First-principles data

compound; symmetry; method; electron occupation of the 5s subshell per tin atom; centre of gravity of the occupied Sn 5s states with respect to the Fermi energy [eV]; electron occupation of the 5p subshell per tin atom; centre of gravity of the occupied Sn 5p states with respect to the Fermi energy [eV]; electron occupation of the 4s subshell per arsenic atom; centre of gravity of the occupied As 4s states with respect to the Fermi energy [eV]
LaRh2SnAs; P4/nmm; r2SCAN meta-GGA; 1.3; -7.91; 2.6; -2.96; 1.5; -11.74